Calculated properties

| Crystal | Case | Functional | Remark | Result |
|---|---|---|---|---|
| otherwise H-covered Si(001)-2×1 with unrebonded SB steps | reaction Cl* + H* → HCl(g) (recombinative desorption) at two neighbouring atoms of a step's edge (Ge-Cl and Ge-H), 4.73 nm² cell | HSE06-D3(BJ)//r²SCAN+rVV10 with a CCSD(T) cluster correction | not checked against measurements; a state with two lone dangling bonds may have a lower, spin-polarized form | surface reaction energy excluding product desorption 2.23 eV |
| bare Ru(0001) slab | reaction MoO2Br2 → MoO2Br* + Br*, simulation cell cross-section 1.01 nm² | r²SCAN+rVV10 | not checked against measurements | ΔE, separated reactants → adsorbed products -4.33 eV |
| amorphous Si3N4 with 4.3 NH2 and 4.3 NH per nm², carrying the product of Ru(dmbd)(CO)3 → Ru(dmbd)(CO)2* + CO | reaction Ru(dmbd)(CO)2* + H2 → Ru(dmbd)(CO)(H2)* + CO (with the co-reactant's H-H bond parted), simulation cell cross-section 1.16 nm² | ωB97M-V//r²SCAN+rVV10 | not checked against measurements; its edge-sharing tetrahedra may be unusually reactive; one patch of a glass that a learned potential made; the slab has a lower form | ΔE, separated reactants → adsorbed products 0.92 eV; ΔE, separated reactants → separated products 1.01 eV; desorption energy E_des of the gas-phase product 0.09 eV |
| SiClCH3* → CH3* + SiCl* on Co/Si-terminated CoSi(100) | - | rev-vdW-DF2 | not checked against measurements | reaction energy with each species adsorbed separately 0.31 eV |
| reaction H2* + I* → HI* + H* on Si-terminated hexagonal MoSi2(10-11) | - | rev-vdW-DF2 | not checked against measurements; the surface itself rearranges | reaction energy with each species adsorbed separately 0.86 eV |
| bare W(110) slab | reaction Hf(NEtMe)4 → C12H31HfN4* + H* (by C-H scission; Hf(NEtMe)4 = tetrakis(ethylmethylamido)hafnium), simulation cell cross-section 1.13 nm² | optB88-vdW//r²SCAN+rVV10 | not checked against measurements | ΔE, separated reactants → adsorbed products -3.85 eV |
| reaction Ti(N(CH3)2)* → Ti(CH3NCH2)* + H* on N/Ti-terminated TiN(100) | - | rev-vdW-DF2 | this method puts whole depositions too far uphill | reaction energy with each species adsorbed separately 0.60 eV |
| the reaction Al(CH3)2Cl2* + Rh(PF3)2* → Rh(CH3)(PF3)2* + Al(CH3)Cl2* on Al/Rh-terminated RhAl(110) | - | r²SCAN+rVV10//rev-vdW-DF2 | this method puts whole depositions too far uphill | reaction energy with each species adsorbed separately 0.04 eV |
| elementary step *MoF5 + *Si(CH3)3 → *MoF4 + *SiF(CH3)3 on the Mo(110) surface | - | r²SCAN+rVV10//rev-vdW-DF2 | this method puts whole depositions too far uphill | reaction energy with each species adsorbed separately 0.08 eV |
| methylated amorphous SiO2 (a model of SiOCH), with 2.8 Si-CH3 and 1.4 OH per nm² | reaction OctSH → C8H17S* + H* (by S-H scission, opening one of the surface's Si-O bonds; OctSH = 1-octanethiol), 2.90 nm² cell | ωB97M-V//r²SCAN+rVV10 | not checked against measurements; one patch of a glass that a learned potential made; the slab may have a lower form | ΔE, separated reactants → adsorbed products -0.63 eV |
| F-covered Ti(0001) (3.4 F atoms per nm² on the terrace) | etch step *TiF3 + *F → TiF4(g) (the Ti is an adatom, and takes F from the terrace), 1.19 nm^2 surface supercell | RPBE//r²SCAN+rVV10 | not checked against measurements; its electronic state is in doubt; r2SCAN+rVV10's magnetism here may be an artefact | reaction energy to the separated products 2.69 eV; reaction energy excluding product desorption 0.31 eV; desorption energy of the product molecule 2.38 eV |
| a-HfO2 (6.7 OH/nm²) | reaction C4H12NSi* + H2O → C4H13NOSi + H* at a full inhibitor layer of bis(dimethylamino)dimethylsilane (bound by SiMe2(NMe2)2 + H* → SiC4H12N* + C2H7N; 1.7 per nm²), simulation cell cross-section 1.19 nm² | ωB97M-V//r²SCAN+rVV10 | r2SCAN+rVV10 missed its lab check on layers' densities and losses; one patch of a glass that a learned potential made | ΔE, separated reactants → adsorbed products 0.36 eV; ΔE, separated reactants → separated products 1.01 eV; desorption energy E_des of the gas-phase product 0.66 eV |